DFT results

1. slab of Si(111) whose top-layer atoms are each capped with one H, etch step (*Si)3Si• + PF5(g) → (*Si)3SiF + PF4(g) (the dangling bond taking F from PF5), cell area 1.15 nm²: HSE06-D3(BJ)//r2SCAN+rVV10 (remark: its k-points omit Γ, so the gap may be too wide) lowest unoccupied energy level of the slab relative to vacuum after the reaction step and removal of any gaseous product -3.66 eV
2. interstitial H atom at the Σ9 (221)[1-10] symmetric tilt boundary of CsCl-structured RuAl, solute coverage of one atom per 0.80 nm²: r2SCAN meta-GGA (remark: not checked against measurements) Rice-Wang embrittlement energy per solute atom, signed negative for embrittlers and positive for cohesion enhancers, solute at its lowest-energy site on either fracture surface -0.65 eV, areal change in separation energy caused by the solute, for the most favorable site on either fracture surface -0.13 J/m^2, segregation energy at the free surface for the solute in its preferred site on either fracture surface, zero at an interstitial site in bulk RuAl (negative = segregates) -1.09 eV